B2GP-PLYP-D3(BJ)//ωB97X-D3(BJ) gives gas-phase FeH2(CO)4 fragmenting into FeH(CO)4 and atomic hydrogen (remark: not checked against measurements) a bond strength (BDE, 0 K) of 2.68 eV. B2GP-PLYP-D3(BJ)//ωB97X-D3(BJ) predicts that the gas-phase dissociation W(OMe)2 → W(OMe) + OCH3 (remark: not checked against measurements; a ground state's spin is unsure) has a bond strength (BDE, 0 K) of 5.37 eV. r2SCAN-D4//ωB97X-D3(BJ) gives the gas-phase dissociation Ir(hfac)(cod) → Ir(cod) + hfac (cod: 1,5-cyclooctadiene, hfac: hexafluoroacetylacetonato) (remark: not checked against measurements) a bond strength (BDE, 0 K) of 5.49 eV. r2SCAN-D4//ωB97X-D3(BJ) gives gas-phase H2NCH2CH2NH2 fragmenting into NH2CH2CH2NH and atomic hydrogen (parent molecule: ethylenediamine) (remark: not checked against measurements) a bond strength (BDE, 0 K) of 3.97 eV.